Within RPBE on rescaled PBEsol geometries, the B step edge (close-packed, triangular microfacet) on the (111) face of Co in Fm-3m (unreconstructed, one layer high, from the vicinal (221) surface with terraces 7.1 Å wide) (remark: the same calculation in r2SCAN+rVV10 missed its lab check) is found to have a step energy per repeat unit along the edge of 375 meV and a step energy per unit length of 149.2 meV/Å.